HSE06 on r2SCAN geometries gives an O atom (bonded to 2 In and 2 Zn at 2.02 to 2.12 Å) in low-density amorphous InGaZnO4 (5.24 g/cm³) (sample 7, generated by quenching, no defect introduced) (remark: such values missed their lab check; a learned potential made the glass) a quadrupole coupling C_Q of ¹⁷O of 1.84 MHz.